Relaxed structures from a DFT study of C on N's site next to a vacancy of N in Si3N4 (P63/m)

They can include metastable forms and reference structures, such as a clean host or a free molecule. Learned potentials proposed many of the starting structures, and made any amorphous part.

A periodic cell (CN94Si72, charge -3, net moment 1 μB), relaxed in HSE06:
167
Lattice="0 -13.173 0 11.4082 -6.5865 0 -3.8027 6.5865 11.6245" pbc="T T T"
N 8.629 -15.355 0.724
Si 5.399 -14.695 0.72
Si 10.03 -14.327 0.731
N 5.207 -12.967 0.719
N 8.925 -11.302 0.709
N 1.364 -11.208 0.728
Si -0.234 -10.51 0.737
Si 7.376 -10.541 0.716
N 7.642 -8.872 0.692
N 0.005 -8.78 0.741
N 4.862 -8.755 0.739
Si 9.368 -8.292 0.691
Si 6.344 -7.757 0.728
C 9.033 -6.514 0.747
N 5.183 -4.622 0.734
Si 3.588 -3.908 0.738
N 1.034 -2.189 0.669
N 3.816 -2.195 0.721
Si 2.386 -1.186 0.719
Si 1.583 -8.068 0.759
N 1.364 -6.342 0.761
Si -0.274 -2.351 2.136
N 10.377 -17.55 2.207
Si 7.83 -15.88 2.179
N 6.248 -15.139 2.168
N 2.4 -13.388 2.176
N 10.004 -13.375 2.182
Si 5.165 -12.017 2.175
Si 2.2 -11.672 2.18
Si 9.795 -11.633 2.177
N 3.789 -10.968 2.178
N 6.568 -11.013 2.184
Si 4.032 -9.246 2.179
N 2.444 -8.523 2.193
N 6.203 -6.811 2.191
Si 9.014 -5.522 2.19
Si 1.278 -5.301 2.186
Si 6.035 -5.085 2.183
N 2.773 -4.408 2.18
N 7.619 -4.409 2.215
N -0.104 -4.265 2.187
N 8.634 -15.348 3.629
Si 5.389 -14.695 3.61
Si 10.033 -14.32 3.631
N 5.204 -12.966 3.627
N 8.933 -11.261 3.645
N 1.373 -11.201 3.638
Si -0.214 -10.489 3.639
Si 7.386 -10.49 3.631
N 4.84 -8.761 3.637
Si 9.357 -8.204 3.647
Si 1.591 -8.059 3.629
Si 6.279 -7.756 3.638
N 1.365 -6.336 3.618
N 5.172 -4.623 3.63
Si 3.579 -3.906 3.625
N 3.804 -2.193 3.626
Si 2.372 -1.187 3.631
N 0.013 -8.767 3.651
N 7.639 -8.797 3.67
N 9.047 -6.425 3.689
N 1.012 -2.181 3.671
Si 5.173 -12.01 5.074
Si 2.21 -11.659 5.085
N 3.795 -10.963 5.081
N 6.57 -10.988 5.091
Si 4.017 -9.248 5.076
N 2.436 -8.52 5.08
N -1.407 -6.793 5.09
N 6.2 -6.793 5.091
Si 8.996 -5.461 5.095
Si 1.363 -5.415 5.082
Si -1.599 -5.062 5.085
Si 6.016 -5.069 5.079
N -0.013 -4.39 5.114
N 2.788 -4.426 5.086
N 7.611 -4.399 5.097
Si 0.216 -2.662 5.086
Si 7.823 -2.685 5.072
N 6.238 -1.969 5.055
N 2.41 -0.199 5.092
N -1.019 2.183 5.103
N -1.363 -1.985 5.229
N 8.629 -15.352 6.523
N 5.207 -12.96 6.518
N 1.377 -11.197 6.543
N 8.964 -11.218 6.545
Si -0.211 -10.498 6.547
Si 7.389 -10.492 6.538
N 0.005 -8.781 6.548
N 4.818 -8.753 6.537
Si 1.592 -8.097 6.536
Si -1.38 -7.742 6.536
Si 6.228 -7.739 6.54
N 1.401 -6.377 6.536
N 5.175 -4.621 6.535
Si 3.589 -3.912 6.531
N 3.804 -2.196 6.517
Si 5.393 -1.514 6.496
Si 2.416 -1.159 6.534
N 7.6 -8.779 6.574
Si 9.194 -8.1 6.599
N 9.006 -6.374 6.579
N 1.032 -2.19 6.574
N 6.228 -1.968 7.923
Si 5.185 -12.016 7.982
N 3.802 -10.973 7.974
N 6.581 -10.986 7.989
Si 4.017 -9.261 7.988
N 2.433 -8.549 7.988
N -1.405 -6.794 7.988
N 6.196 -6.791 7.993
Si 1.371 -5.43 7.987
Si -1.599 -5.069 7.994
Si 6.009 -5.065 7.991
N -0.009 -4.391 8.004
N 2.78 -4.42 7.982
N 7.598 -4.385 7.995
Si 0.208 -2.671 8.01
Si 7.811 -2.666 7.978
N 2.388 -0.205 7.991
Si -2.428 1.164 8.015
Si 2.214 1.517 7.996
N -1.013 2.173 8.003
N -1.376 -1.967 8.051
N 0.01 -8.788 9.446
N 4.825 -8.762 9.437
Si 1.596 -8.109 9.446
Si -1.379 -7.749 9.446
Si 6.229 -7.743 9.447
N 1.394 -6.386 9.435
N -2.436 -4.619 9.446
N 5.158 -4.646 9.437
Si 3.585 -3.915 9.44
N 3.79 -2.203 9.399
Si 5.388 -1.519 9.381
Si 2.42 -1.158 9.447
N 5.213 0.205 9.401
N -2.761 4.395 9.407
Si 7.385 -10.493 9.453
N 7.612 -8.776 9.456
N 1.015 -2.178 9.462
Si -2.208 -1.51 9.487
N -2.394 0.212 9.466
N 1.383 1.967 9.45
Si -0.204 2.668 9.457
N 6.234 -2.065 10.715
N 3.812 -10.989 10.88
N 6.574 -10.971 10.888
Si 4.026 -9.287 10.895
N 2.444 -8.551 10.891
N -1.379 -6.785 10.886
N 6.201 -6.803 10.894
Si 1.357 -5.434 10.89
Si -1.599 -5.071 10.902
Si 6.011 -5.071 10.896
N -0.012 -4.377 10.904
N 2.763 -4.435 10.875
N 7.601 -4.406 10.883
Si 0.224 -2.656 10.929
Si 7.822 -2.678 10.887
N -1.365 -1.937 10.94
N 2.384 -0.218 10.893
Si 5.199 1.079 10.935
Si -2.431 1.163 10.92
Si 2.229 1.507 10.909
N -1.005 2.155 10.903

A periodic cell (CN94Si72, charge +2), relaxed in HSE06:
167
Lattice="0 -13.173 0 11.4082 -6.5865 0 -3.8027 6.5865 11.6245" pbc="T T T"
N 8.625 -15.337 0.726
Si 5.988 -14.424 0.725
Si 10.045 -14.321 0.728
Si 1.84 -13.931 0.725
N 5.236 -12.942 0.724
N 1.363 -11.237 0.724
N 8.94 -11.223 0.728
Si -0.225 -10.496 0.727
Si 7.378 -10.477 0.724
N 0.006 -8.786 0.73
N 7.598 -8.774 0.722
N 4.825 -8.727 0.725
Si 1.595 -8.112 0.727
Si 9.185 -8.112 0.724
Si 6.235 -7.707 0.723
N 1.408 -6.38 0.726
N 9.045 -6.388 0.726
Si 3.525 -4.515 0.725
C 5.205 -4.523 0.724
N 0.953 -2.152 0.725
N 10.398 -17.584 2.183
Si 7.905 -15.897 2.212
N 6.341 -15.076 2.207
N 10.002 -13.382 2.183
N 2.325 -13.326 2.192
Si 5.18 -11.975 2.209
Si 9.77 -11.665 2.182
Si 2.216 -11.562 2.208
N 6.582 -10.986 2.182
N 3.809 -10.948 2.164
Si 4.028 -9.221 2.179
N 2.425 -8.56 2.181
N 10.017 -8.561 2.183
N 6.227 -6.787 2.193
Si 1.295 -5.466 2.208
Si 9.009 -5.453 2.189
Si 6.04 -5.056 2.205
N 2.709 -4.453 2.202
N -0.046 -4.4 2.168
N 7.648 -4.403 2.212
Si 0.163 -2.703 2.213
N 3.807 -2.194 3.481
Si 5.394 -14.675 3.625
N 5.184 -12.957 3.625
N 1.374 -11.17 3.644
N 8.964 -11.215 3.639
Si -0.224 -10.488 3.647
Si 7.39 -10.492 3.645
N 0.003 -8.782 3.64
N 7.605 -8.784 3.642
N 4.823 -8.75 3.635
Si 1.591 -8.119 3.646
Si 9.19 -8.109 3.646
Si 6.234 -7.734 3.639
N 1.373 -6.4 3.647
N 9.033 -6.387 3.642
Si 3.603 -3.923 3.609
N 1.015 -2.19 3.623
Si 2.411 -1.173 3.622
N 8.663 -15.361 3.655
Si 10.046 -14.32 3.651
N 5.188 -4.604 3.655
Si 5.178 -12.013 5.095
Si 2.211 -11.653 5.086
N 3.799 -10.976 5.075
N 6.579 -10.998 5.088
Si 4.016 -9.257 5.086
N 2.429 -8.557 5.094
N -1.401 -6.79 5.099
N 6.205 -6.79 5.091
Si 1.38 -5.429 5.087
Si 8.986 -5.431 5.091
Si -1.594 -5.067 5.089
Si 6.015 -5.068 5.102
N -0.001 -4.391 5.079
N 2.783 -4.401 5.064
N 7.606 -4.389 5.097
Si 0.207 -2.678 5.095
Si 7.82 -2.677 5.092
N -1.374 -1.977 5.089
N 6.23 -1.963 5.065
N 2.397 -0.213 5.06
N -1.022 2.181 5.095
N 8.622 -15.342 6.543
N 5.208 -12.971 6.534
N 1.371 -11.21 6.529
N 8.977 -11.21 6.538
Si -0.211 -10.5 6.549
Si 7.393 -10.498 6.539
N 4.821 -8.758 6.536
N 7.607 -8.784 6.543
Si 1.594 -8.104 6.546
Si 9.197 -8.106 6.541
Si -1.379 -7.741 6.549
Si 6.228 -7.741 6.538
N 1.412 -6.379 6.538
N 9.022 -6.379 6.541
N 5.175 -4.615 6.546
Si 3.592 -3.914 6.524
N 1.023 -2.176 6.535
N 3.804 -2.197 6.493
Si 5.395 -1.521 6.527
Si 2.425 -1.156 6.526
N 0.002 -8.781 6.576
Si 5.182 -12.02 7.986
N 3.802 -10.977 7.98
N 6.584 -11.001 7.989
Si 4.018 -9.264 7.983
N 2.426 -8.55 8.008
N -1.404 -6.798 8.014
N 6.2 -6.788 7.989
Si 1.377 -5.423 7.979
Si -1.591 -5.065 7.983
Si 6.011 -5.067 7.992
N -0.002 -4.388 7.994
N 2.777 -4.406 7.98
N 7.604 -4.39 8.003
Si 0.214 -2.669 7.988
Si 7.811 -2.678 7.982
N -1.37 -1.969 7.99
N 6.228 -1.977 7.98
N 2.404 -0.206 7.974
Si -2.423 1.157 7.988
Si 2.212 1.517 7.973
N -1.02 2.189 8.01
Si 7.382 -10.489 9.433
N 4.86 -8.776 9.422
Si 1.592 -8.087 9.448
Si 6.243 -7.734 9.432
N 1.384 -6.369 9.447
N -2.428 -4.583 9.428
N 5.161 -4.627 9.442
Si 3.587 -3.905 9.426
N 1.022 -2.164 9.439
N 3.803 -2.198 9.421
Si -2.212 -1.532 9.435
Si 5.387 -1.523 9.426
Si 2.431 -1.149 9.43
N -2.429 0.187 9.43
N 5.228 0.197 9.435
N 1.385 1.98 9.418
N 7.609 -8.783 9.45
Si -1.392 -7.758 9.451
Si -0.2 2.664 9.465
N -2.79 4.399 9.452
N 0.004 -8.779 9.592
Si 5.206 -12.04 10.888
N 3.845 -10.99 10.864
N 6.596 -10.999 10.897
Si 4.102 -9.311 10.864
N 2.538 -8.49 10.867
N 6.199 -6.796 10.899
N -1.477 -6.739 10.882
Si 1.378 -5.388 10.864
Si 5.967 -5.078 10.898
Si -1.586 -4.975 10.865
N 0.007 -4.362 10.908
N 2.779 -4.398 10.889
N 7.56 -4.4 10.91
Si 7.768 -2.703 10.862
Si 0.226 -2.634 10.896
N -1.377 -1.973 10.899
N 6.214 -1.975 10.889
N 2.425 -0.202 10.877
Si -2.508 1.121 10.868
Si 2.237 1.53 10.868
N -1.094 2.135 10.873

A periodic cell (CN94Si72, charge +1, net moment 1 μB), relaxed in HSE06:
167
Lattice="0 -13.173 0 11.4082 -6.5865 0 -3.8027 6.5865 11.6245" pbc="T T T"
N 8.635 -15.344 0.726
Si 5.541 -14.636 0.725
Si 10.036 -14.321 0.727
Si 2.301 -14.214 0.723
N 5.205 -12.96 0.725
N 1.381 -11.186 0.723
N 8.951 -11.208 0.728
Si -0.211 -10.49 0.725
Si 7.379 -10.479 0.725
N 0.005 -8.775 0.728
N 7.605 -8.77 0.722
N 4.827 -8.734 0.725
Si 1.595 -8.109 0.725
Si 9.194 -8.098 0.724
Si 6.234 -7.709 0.724
N 1.404 -6.374 0.725
N 9.025 -6.375 0.725
C 5.204 -4.509 0.724
Si 3.521 -4.401 0.724
N 1.037 -2.183 0.724
N 10.403 -17.583 2.177
Si 7.853 -15.856 2.187
N 6.266 -15.106 2.188
N 2.379 -13.352 2.184
N 10.006 -13.373 2.181
Si 5.178 -11.998 2.193
Si 9.781 -11.654 2.18
Si 2.214 -11.605 2.181
N 3.807 -10.958 2.171
N 6.579 -10.989 2.18
Si 4.025 -9.236 2.179
N 2.431 -8.547 2.181
N 10.039 -8.547 2.173
N 6.22 -6.78 2.19
Si 1.299 -5.457 2.202
Si 9.003 -5.433 2.182
Si 6.041 -5.045 2.209
N -0.038 -4.386 2.173
N 2.713 -4.439 2.207
N 7.641 -4.382 2.212
Si 0.2 -2.681 2.19
N 3.802 -2.196 3.521
N 8.631 -15.336 3.639
Si 5.394 -14.68 3.629
Si 10.035 -14.32 3.64
N 5.197 -12.96 3.631
N 1.376 -11.191 3.63
N 8.966 -11.208 3.637
Si -0.215 -10.495 3.635
Si 7.388 -10.491 3.638
N -0.001 -8.783 3.637
N 4.826 -8.751 3.635
N 7.61 -8.78 3.633
Si 1.589 -8.114 3.639
Si 9.2 -8.103 3.633
Si 6.234 -7.733 3.635
N 1.376 -6.393 3.645
N 9.027 -6.38 3.634
Si 3.6 -3.921 3.622
N 1.02 -2.18 3.628
Si 2.417 -1.159 3.627
N 5.181 -4.611 3.661
Si 5.18 -12.012 5.091
Si 2.214 -11.651 5.078
N 3.802 -10.972 5.078
N 6.581 -10.993 5.088
Si 4.016 -9.255 5.086
N 2.428 -8.554 5.089
N -1.404 -6.788 5.091
N 6.205 -6.79 5.092
Si 1.377 -5.428 5.089
Si 8.986 -5.428 5.084
Si -1.595 -5.065 5.087
Si 6.014 -5.067 5.104
N -0.003 -4.388 5.08
N 2.781 -4.403 5.074
N 7.605 -4.387 5.095
Si 0.209 -2.673 5.088
Si 7.815 -2.672 5.085
N -1.373 -1.97 5.084
N 6.225 -1.966 5.076
N 2.401 -0.208 5.07
N -1.021 2.182 5.086
N 8.621 -15.341 6.537
N 5.21 -12.966 6.537
N 1.371 -11.207 6.522
N 8.978 -11.206 6.539
Si -0.212 -10.499 6.539
Si 7.393 -10.496 6.54
N 4.819 -8.755 6.539
N 7.607 -8.781 6.541
Si 1.592 -8.102 6.541
Si 9.198 -8.104 6.536
Si -1.381 -7.74 6.541
Si 6.227 -7.739 6.541
N 1.411 -6.377 6.539
N 9.02 -6.378 6.535
N 5.174 -4.616 6.549
Si 3.591 -3.912 6.532
N 1.021 -2.172 6.534
N 3.804 -2.196 6.506
Si 5.394 -1.517 6.533
Si 2.424 -1.155 6.529
N 0 -8.78 6.563
Si 5.182 -12.016 7.989
N 3.802 -10.974 7.98
N 6.585 -10.996 7.991
Si 4.014 -9.259 7.989
N 2.422 -8.553 7.998
N -1.403 -6.794 7.999
N 6.201 -6.788 7.991
Si 1.378 -5.424 7.985
Si -1.59 -5.063 7.988
Si 6.01 -5.065 7.996
N -0.001 -4.385 7.99
N 2.777 -4.403 7.986
N 7.603 -4.388 7.998
Si 0.214 -2.668 7.989
Si 7.813 -2.674 7.984
N -1.372 -1.967 7.989
N 6.23 -1.971 7.986
N 2.404 -0.205 7.977
Si -2.426 1.158 7.984
Si 2.212 1.519 7.969
N -1.022 2.186 7.997
Si 7.391 -10.495 9.44
N 4.828 -8.751 9.437
N 7.605 -8.783 9.447
Si 1.592 -8.093 9.445
Si -1.387 -7.744 9.443
Si 6.233 -7.734 9.44
N 1.395 -6.373 9.442
N -2.425 -4.604 9.438
N 5.162 -4.621 9.444
Si 3.585 -3.904 9.436
N 1.024 -2.165 9.44
N 3.808 -2.194 9.433
Si -2.214 -1.528 9.437
Si 5.397 -1.517 9.438
Si 2.431 -1.146 9.436
N -2.426 0.194 9.429
N 5.223 0.205 9.44
N 1.378 1.974 9.411
Si -0.203 2.666 9.45
N -2.784 4.409 9.444
N -0.001 -8.782 9.55
Si 5.2 -12.02 10.891
N 3.838 -10.969 10.862
N 6.601 -10.998 10.898
Si 4.05 -9.27 10.889
N 2.463 -8.519 10.886
N -1.424 -6.765 10.887
N 6.203 -6.787 10.899
Si 1.376 -5.411 10.881
Si 5.978 -5.067 10.9
Si -1.588 -5.019 10.888
N 0.004 -4.371 10.9
N 2.776 -4.402 10.895
N 7.567 -4.386 10.903
Si 7.805 -2.681 10.882
Si 0.222 -2.649 10.896
N -1.371 -1.961 10.895
N 6.236 -1.961 10.898
N 2.417 -0.194 10.881
Si -2.504 1.129 10.871
Si 2.238 1.542 10.864
N -1.09 2.148 10.866

A periodic cell (CN94Si72, charge +2), relaxed in HSE06:
167
Lattice="0 -13.173 0 11.4082 -6.5865 0 -3.8027 6.5865 11.6245" pbc="T T T"
N 8.623 -15.338 0.727
Si 5.388 -14.701 0.732
Si 10.023 -14.319 0.728
N 5.171 -12.983 0.73
N 1.393 -11.191 0.733
N 9.052 -10.939 0.726
Si 7.251 -10.568 0.726
Si -0.172 -10.474 0.746
Si 9.233 -9.021 0.738
N 7.56 -8.868 0.719
N 0.001 -8.76 0.724
N 4.835 -8.761 0.716
Si 1.602 -8.103 0.722
Si 6.241 -7.747 0.73
N 1.423 -6.384 0.719
N 5.161 -4.651 0.723
Si 3.589 -3.918 0.723
N 1.054 -2.182 0.726
N 3.808 -2.208 0.724
Si 2.449 -1.145 0.728
Si 8.991 -5.385 2.083
N 10.409 -17.57 2.171
Si 7.809 -15.829 2.183
N 6.227 -15.134 2.184
N 2.41 -13.373 2.183
N 9.963 -13.346 2.162
Si 5.142 -12.055 2.195
Si 2.215 -11.648 2.188
Si 9.858 -11.631 2.225
N 6.582 -11.076 2.198
N 3.805 -10.971 2.183
Si 4.015 -9.256 2.179
N 2.433 -8.553 2.174
N 10.056 -8.632 2.167
N 6.255 -6.795 2.164
Si 1.406 -5.445 2.173
Si 6.014 -5.066 2.178
N 0.031 -4.391 2.173
N 2.786 -4.409 2.177
N 7.591 -4.368 2.182
Si 0.282 -2.681 2.194
N 9.03 -6.38 3.542
N 8.622 -15.335 3.631
Si 5.394 -14.704 3.646
Si 10.019 -14.314 3.631
N 5.186 -12.983 3.648
N 1.377 -11.197 3.637
N 8.988 -11.194 3.64
Si -0.206 -10.489 3.635
Si 7.393 -10.513 3.644
N -0.006 -8.768 3.614
N 4.832 -8.758 3.625
N 7.612 -8.799 3.601
Si 1.592 -8.104 3.627
Si 9.199 -8.103 3.595
Si 6.24 -7.745 3.628
N 1.406 -6.38 3.626
N 5.173 -4.635 3.626
Si 3.593 -3.919 3.632
N 1.035 -2.157 3.642
N 3.808 -2.206 3.639
Si 2.445 -1.146 3.639
Si 8.989 -5.44 5.034
Si 5.173 -12.022 5.088
Si 2.212 -11.651 5.088
N 3.803 -10.971 5.091
N 6.586 -11.009 5.091
Si 4.014 -9.255 5.08
N 2.427 -8.557 5.078
N -1.408 -6.783 5.083
N 6.215 -6.798 5.078
Si 1.377 -5.429 5.079
Si -1.585 -5.06 5.1
Si 6.022 -5.072 5.074
N 0.001 -4.377 5.082
N 2.783 -4.414 5.082
N 7.61 -4.395 5.063
Si 0.209 -2.659 5.086
Si 7.82 -2.677 5.084
N -1.379 -1.955 5.06
N 6.233 -1.971 5.101
N 2.413 -0.202 5.093
N -1.021 2.173 5.071
N 8.623 -15.344 6.537
N 5.203 -12.962 6.548
N 1.364 -11.221 6.541
N 8.978 -11.203 6.545
Si -0.22 -10.505 6.529
Si 7.398 -10.507 6.54
N -0.005 -8.79 6.528
N 4.82 -8.759 6.537
N 7.6 -8.793 6.538
Si 1.583 -8.108 6.526
Si 9.192 -8.106 6.519
Si -1.378 -7.739 6.534
Si 6.226 -7.744 6.533
N 1.389 -6.386 6.525
N 9.006 -6.383 6.503
N 5.183 -4.62 6.528
Si 3.594 -3.925 6.531
N 1.019 -2.157 6.544
Si 2.439 -1.16 6.536
N 3.811 -2.207 6.558
Si 5.397 -1.514 6.55
Si 5.155 -11.977 7.972
N 3.781 -10.958 7.992
N 6.586 -11.014 8.011
Si 4.003 -9.238 7.987
N 2.419 -8.551 7.984
N -1.405 -6.787 7.989
N 6.194 -6.792 7.99
Si 1.356 -5.445 7.977
Si -1.595 -5.063 7.997
Si 6.023 -5.069 7.969
N -0.006 -4.383 7.993
N 2.781 -4.448 7.979
N 7.608 -4.39 7.988
Si 0.2 -2.668 7.985
Si 7.832 -2.677 7.988
N -1.387 -1.973 7.978
N 6.237 -1.959 8.021
N 2.463 -0.21 8.008
Si -2.423 1.146 7.965
Si 2.201 1.518 7.989
N -1.023 2.167 7.983
N 0 -8.795 9.439
N 4.814 -8.759 9.447
Si 1.581 -8.113 9.435
Si -1.361 -7.732 9.438
Si 6.212 -7.732 9.445
N 1.368 -6.397 9.428
N 5.191 -4.603 9.433
Si 3.571 -3.983 9.431
N 1.007 -2.159 9.445
Si -2.219 -1.527 9.433
Si 2.424 -1.181 9.444
N -2.398 0.197 9.426
N 1.366 1.941 9.447
Si -0.218 2.667 9.434
N -2.765 4.417 9.437
Si 7.389 -10.495 9.462
N 7.588 -8.778 9.461
N -2.439 -4.615 9.451
N 3.768 -2.267 9.474
Si 5.365 -1.667 9.487
C 5.164 0.199 9.593
N 6.608 -11.009 10.936
N 3.776 -10.946 10.932
Si 3.998 -9.227 10.903
N 2.419 -8.54 10.895
N -1.397 -6.787 10.897
N 6.152 -6.763 10.911
Si 1.325 -5.476 10.888
Si -1.596 -5.063 10.9
Si 6.058 -5.048 10.856
N 2.777 -4.515 10.884
N -0.006 -4.386 10.894
N 7.642 -4.406 10.894
Si 0.201 -2.674 10.893
N 6.258 -2.085 10.913
N -1.379 -1.971 10.889
N 2.504 -0.208 10.893
Si -2.392 1.13 10.884
Si 2.203 1.525 10.9
N -1.016 2.172 10.89
Si -3.506 3.885 10.888
Si 5.165 1.234 11.185

A periodic cell (CN94Si72), relaxed in HSE06:
167
Lattice="0 -13.173 0 11.4082 -6.5865 0 -3.8027 6.5865 11.6245" pbc="T T T"
N 8.622 -15.32 0.736
Si 5.392 -14.702 0.732
Si 10.027 -14.314 0.731
N 5.168 -12.982 0.738
N 1.384 -11.184 0.732
N 9.04 -10.951 0.734
Si 7.244 -10.562 0.728
Si -0.189 -10.452 0.737
Si 9.222 -9.014 0.724
N 7.547 -8.864 0.728
N 4.833 -8.788 0.727
N 0.014 -8.738 0.744
Si 1.612 -8.1 0.722
Si 6.218 -7.741 0.722
N 1.442 -6.38 0.718
N 5.168 -4.632 0.728
Si 3.597 -3.916 0.721
N 1.052 -2.188 0.723
N 3.806 -2.203 0.725
Si 2.442 -1.149 0.725
Si 8.997 -5.408 2.02
N 10.405 -17.558 2.167
Si 7.812 -15.839 2.182
N 6.227 -15.134 2.188
N 2.398 -13.375 2.18
N 9.965 -13.342 2.171
Si 5.139 -12.058 2.206
Si 2.204 -11.648 2.184
Si 9.85 -11.629 2.224
N 6.576 -11.076 2.204
N 3.797 -10.98 2.189
Si 4.015 -9.268 2.183
N 2.438 -8.553 2.178
N 10.047 -8.644 2.166
N 6.231 -6.795 2.167
Si 1.407 -5.443 2.172
Si 6.02 -5.061 2.174
N 0.028 -4.395 2.172
N 2.787 -4.406 2.177
N 7.597 -4.375 2.19
Si 0.273 -2.683 2.187
N 9.038 -6.377 3.533
N 8.619 -15.334 3.634
Si 10.016 -14.315 3.635
N 1.374 -11.194 3.636
N 8.982 -11.195 3.643
Si -0.213 -10.489 3.627
Si 7.386 -10.51 3.649
N -0.007 -8.766 3.623
N 4.831 -8.765 3.628
N 7.609 -8.796 3.599
Si 1.592 -8.107 3.63
Si 9.196 -8.097 3.589
Si 6.236 -7.744 3.625
N 1.409 -6.381 3.625
N 5.173 -4.631 3.626
Si 3.594 -3.917 3.633
N 1.031 -2.164 3.637
N 3.804 -2.203 3.634
Si 2.439 -1.147 3.639
Si 5.395 -14.703 3.651
N 5.188 -12.983 3.662
Si 8.992 -5.44 5.02
Si 5.18 -12.029 5.122
Si 2.213 -11.649 5.09
N 3.805 -10.976 5.086
N 6.584 -11 5.094
Si 4.018 -9.262 5.088
N 2.43 -8.557 5.08
N -1.414 -6.785 5.088
N 6.212 -6.796 5.074
Si 1.376 -5.432 5.08
Si -1.594 -5.061 5.104
Si 6.019 -5.071 5.076
N -0.003 -4.385 5.075
N 2.781 -4.416 5.081
N 7.61 -4.397 5.065
Si 0.206 -2.667 5.082
Si 7.813 -2.678 5.086
N -1.377 -1.958 5.054
N 6.226 -1.981 5.1
N 2.396 -0.202 5.088
N -1.019 2.176 5.069
N 8.623 -15.351 6.538
N 1.374 -11.207 6.539
N 8.974 -11.197 6.545
Si -0.211 -10.506 6.528
N -0.004 -8.787 6.53
N 7.611 -8.776 6.521
N 4.821 -8.75 6.536
Si 1.589 -8.112 6.533
Si 9.201 -8.102 6.516
Si -1.384 -7.744 6.539
Si 6.23 -7.741 6.534
N 1.39 -6.387 6.526
N 9.023 -6.378 6.497
N 5.175 -4.631 6.526
Si 3.591 -3.918 6.535
N 1.016 -2.177 6.533
N 3.798 -2.203 6.545
Si 2.423 -1.156 6.543
N 5.223 -12.969 6.566
Si 7.384 -10.49 6.554
Si 5.395 -1.52 6.568
N 3.8 -10.966 7.983
N 6.572 -10.955 7.996
Si 4.015 -9.266 7.992
N 2.428 -8.55 7.986
N -1.411 -6.788 7.989
N 6.204 -6.792 7.988
Si 1.36 -5.443 7.981
Si -1.603 -5.061 7.999
Si 6.021 -5.068 7.974
N -0.008 -4.388 7.99
N 2.782 -4.449 7.981
N 7.614 -4.402 7.987
Si 0.216 -2.67 7.992
Si 7.806 -2.681 7.986
N -1.375 -1.971 7.976
N 6.212 -2.035 8
N 2.383 -0.214 7.992
Si -2.413 1.146 7.962
Si 2.226 1.516 7.993
N -1.014 2.168 7.982
Si 5.187 -12.04 8.074
N -0.001 -8.79 9.439
Si 1.588 -8.115 9.437
Si -1.373 -7.738 9.438
Si 6.214 -7.732 9.446
N 1.367 -6.397 9.431
N 5.178 -4.641 9.435
Si 3.581 -3.958 9.433
N 1.037 -2.179 9.444
Si -2.213 -1.528 9.432
Si 2.472 -1.159 9.448
N -2.378 0.198 9.424
N 1.381 1.964 9.446
Si -0.201 2.666 9.432
N -2.773 4.41 9.434
Si 7.37 -10.496 9.459
N 7.598 -8.768 9.458
N 4.81 -8.742 9.451
N -2.442 -4.61 9.45
N 3.797 -2.265 9.478
Si 5.394 -1.539 9.486
C 5.217 0.186 9.573
N 6.59 -10.927 10.946
Si 4.007 -9.244 10.909
N 2.425 -8.531 10.899
N -1.405 -6.788 10.896
N 6.165 -6.762 10.916
Si 1.327 -5.475 10.891
Si -1.606 -5.06 10.898
Si 6.055 -5.045 10.856
N 2.775 -4.515 10.887
N -0.01 -4.392 10.895
N 7.648 -4.417 10.896
Si 0.216 -2.676 10.885
N 6.246 -2.139 10.913
N -1.367 -1.968 10.889
N 2.395 -0.212 10.913
Si -2.383 1.131 10.88
Si 2.221 1.522 10.9
N -1.008 2.175 10.888
Si -3.528 3.882 10.884
Si 5.192 -11.985 11.04
N 3.782 -10.94 10.955
